r²SCAN gives BaCaZnSe<sub>3</sub> [P1] (P1 chemical order, 61% hetero-pairs) a density of 4.639 g/cm³, a mean distance to the nearest neighbour of 2.679 Å, a lattice constant a of 7.333 Å, a lattice constant b of 8.461 Å and a lattice constant c of 12.34 Å.
r²SCAN predicts that Cr<sub>6</sub>GaP [Pm-3] has a density of 7.569 g/cm³, a mean distance to the nearest neighbour of 2.249 Å, a lattice constant a of 4.490 Å and a mean distance from the Ga site to its 12 nearest neighbours of 2.529 Å.
r²SCAN predicts that Pt<sub>5</sub>NiAl<sub>6</sub> [Cmmm] has a density of 11.82 g/cm³, a mean distance to the nearest neighbour of 2.583 Å, a lattice constant a of 4.290 Å, a lattice constant b of 12.88 Å, a lattice constant c of 6.077 Å and a mean distance from the Pt site to its 8 nearest neighbours of 2.639 Å.
GGA-PBEsol predicts that La<sub>2</sub>InTe [P2/m] has a density of 6.521 g/cm³ and a mean distance to the nearest neighbour of 3.217 Å.
r²SCAN gives PbGe2H6 [C2/m] a density of 5.125 g/cm³, a mean distance to the nearest neighbour of 1.689 Å, a lattice constant a of 6.712 Å, a lattice constant b of 6.593 Å, a lattice constant c of 6.057 Å and a β of the conventional cell of 119.9 °.
rVV10 gives C<sub>6</sub>N<sub>6</sub>S<sub>3</sub> [P2<sub>1</sub>] a density of 1.754 g/cm³, a mean distance to the nearest neighbour of 1.357 Å, a lattice constant a of 5.091 Å, a lattice constant b of 9.770 Å, a lattice constant c of 9.767 Å and a β of the conventional cell of 100.5 °.
r²SCAN predicts that MoW<sub>2</sub>Ge [Ama2] has a density of 14.60 g/cm³, a mean distance to the nearest neighbour of 2.548 Å, a lattice constant a of 4.980 Å, a lattice constant b of 7.000 Å, a lattice constant c of 6.998 Å and a mean distance from the W site to its 14 nearest neighbours of 2.882 Å.
r²SCAN predicts that MoTi2NbN4 [R3m] has a density of 7.090 g/cm³, a mean distance to the nearest neighbour of 2.131 Å, a lattice constant a of 3.012 Å, a lattice constant c of 30.45 Å and a mean distance from the Mo site to its 6 nearest neighbours of 2.187 Å.
r²SCAN+rVV10 predicts that Mo<sub>2</sub>SnS<sub>3</sub>Se<sub>3</sub> [P3m1] has a density of 5.667 g/cm³, a mean distance to the nearest neighbour of 2.522 Å, a lattice constant a of 3.457 Å, a lattice constant c of 18.22 Å and a mean distance from the Mo site to its 6 nearest neighbours of 2.535 Å.
As measured, CuGaSnSe4 (tetragonal) has a density of 5.42 g/cm³ (calculated from X-ray cell). r²SCAN predicts that CuGaSnSe<sub>4</sub> [Imma] has a density of 5.944 g/cm³, a mean distance to the nearest neighbour of 2.490 Å, a lattice constant a of 7.598 Å, a lattice constant b of 7.696 Å, a lattice constant c of 10.85 Å and a mean distance from the Ga site to its 6 nearest neighbours of 2.621 Å.
In the lab, CdN6 (phase not stated) shows a density of 3.24 g/cm³ (orthorhombic). rev-vdW-DF2 predicts that CdN<sub>6</sub> [P2<sub>1</sub>/c] has a density of 3.151 g/cm³, a mean distance to the nearest neighbour of 1.328 Å, a lattice constant a of 3.679 Å, a lattice constant b of 16.75 Å, a lattice constant c of 7.657 Å and a β of the conventional cell of 118.7 °.
r²SCAN+D3(BJ) gives C<sub>16</sub>H<sub>12</sub>N<sub>8</sub>Se<sub>2</sub> [P-1] a density of 1.974 g/cm³, a mean distance to the nearest neighbour of 1.196 Å, a lattice constant a of 5.550 Å, a lattice constant b of 7.605 Å, a lattice constant c of 9.801 Å and a mean distance from the Se site to its 2 nearest neighbours of 1.882 Å.